We ran binary-encounter-Bethe (BEB) theory on Hartree-Fock orbitals with an ωB97M-V threshold on gaseous ReCl5 (name: rhenium pentachloride) (remark: not checked against measurements; its ionization threshold is unsure; Hartree-Fock's electronic state may differ from DFT's) and found that its peak total electron-impact ionization cross section is 18.8 Å² and its electron energy at the peak of the ionization cross section is 74 eV.

We ran ωB97M-V//ωB97X-D3(BJ) on the dissociative attachment process e + CH<sub>2</sub>BrI → Br + CH<sub>2</sub>I⁻ in the gas phase (remark: not checked against measurements) and found that its thermochemical threshold energy at 0 K is 1.57 eV.